Calculated properties

- zincblende GaN, +1.6% uniaxial strain along [110], other dimensions held: HSE06 computed direct band gap 2.897 eV, hole effective mass mh* harmonically averaged over directions 0.425 mₑ, E_strained − E_unstrained 3.323 meV per atom, σ_uniaxial (tensile > 0) 5.917 GPa; vs expt.: unstrained GaN (phase not stated): hole mass 0.6 m_e (4 K); unstrained GaN (zincblende, F-43m): band gap 3.3 eV (low temperature)